Formula, Symmetry, Case, Functional, Result, measured
rhombohedral InGaO3 (indium gallium oxide), "R3c, no. 161", +0.8% biaxial strain in the (11-20) plane, LDA, theoretical band-gap energy 1.6 eV, "unstrained InGaO3 (β-Ga2O3 type, C2/m): band gap 3.3 eV (approximate)"
tetragonal BaCaRu2O6 (barium calcium ruthenium oxide), "P4/mmm, no. 123", -, PBE, DOS spin polarization near EF 1.65 %; largest atomic spin magnetic moment 1.138 μB, -
cubic Mg4TiSnO8 (magnesium titanium tin oxide), "F-43m, no. 216", +4.5% shear strain between [110] and [001], PBE, theoretical direct band gap 2.913 eV, -
monoclinic InGaAlP3 (indium gallium aluminum phosphide), "Cm, no. 8", "+1.5% biaxial strain in the (100) plane, other dimensions held", PBE, direction-averaged hole mass mh (harmonic mean) 0.215 m_e; strain-induced change in total energy 5.223 meV per atom; mean in-plane stress σ∥ (positive = tensile) 2.470 GPa, -